Simulation summary

formula & space group & case & theory & remark & ideal shear strength (first peak of the true stress) [GPa] \\
\hline
Ru & P63/mmc & in shear on (11-22) along [-1-123], other stresses relaxed & DFT (PBEsol) & the same calculation in r2SCAN missed its lab check; in r2SCAN an instability sets in before the peak & 25.6 \\